First-principles data

Formula & Space group & Theory & Result \\
\hline
Sc3AgGa2 (10-12) & P-3m1, #164 & r²SCAN & surface energy σ 1.6 J m-2 \\
CsNaTe (100) & P4/nmm, #129 & r2SCAN+rVV10 & VBM depth below vacuum (semi-local functional) 3.97 eV; EA (semi-local DFT) 1.24 eV \\